crystal	symmetry	case	theory	volume [Å³ per atom]
tetragonal Al2Be3Hg3Cu3BTe12	I-4	-	r²SCAN	27.0
triclinic Ga2Si2O7	P-1	spin polarisation off	HSE06	11.1